h-InO₃Tb / Boltzmann equation in r2SCAN / share of the lattice thermal conductivity that is tunnelling between modes at 300 K by the Boltzmann equation in r2SCAN 4.09 % / ratio of the best direction's lattice thermal conductivity to the worst's at 300 K by the Boltzmann equation in r2SCAN 1.16 / lattice thermal conductivity in its worst direction at 300 K by the Boltzmann equation in r2SCAN 12.36 W/(m K) / mean width of the phonons, as a share of their frequency, at 300 K by the Boltzmann equation in r2SCAN 1.79 % / mean lattice thermal conductivity in r2SCAN at 300 K 13.0 W/(m K)
triclinic Fe₃Ga₂O₁₆P₄ in P1̄, No. 2 / r2SCAN+U (remark: the magnetic order is undecided) / largest atomic moment 3.40 μB / magnetisation 0.16 T / lead of parallel spins over the best other order -3 meV per magnetic atom